First-principles data

In3AlO6 [R-3] (temperature: 300, carriers: electrons, doping: 19) was studied in AMSET in r²SCAN with spin-orbit coupling, where its μe (AMSET, 300 K) equals 341 cm² V⁻¹ s⁻¹, its thermoelectric power from AMSET for 10¹⁹ electrons/cm³ at 300 K equals -113 uV/K and its peak n-type thermoelectric power factor S²σ at 300 K from AMSET equals 3.7 μW/(cm K²).
Within AMSET in r²SCAN, wurtzite-derived ZnTiN2 (temperature: 300, carriers: electrons, doping: 19) is found to have a μe (AMSET, 300 K) of 80 cm² V⁻¹ s⁻¹, a thermoelectric power from AMSET for 10¹⁹ electrons/cm³ at 300 K of -322 uV/K and a peak n-type thermoelectric power factor S²σ at 300 K from AMSET of 12.1 μW/(cm K²).
Within AMSET in r²SCAN with spin-orbit coupling, PtGeSe [Pca2_1] (temperature: 300, carriers: electrons, doping: 19) is found to have a μe (AMSET, 300 K) of 866 cm² V⁻¹ s⁻¹ and a thermoelectric power from AMSET for 10¹⁹ electrons/cm³ at 300 K of -182 uV/K.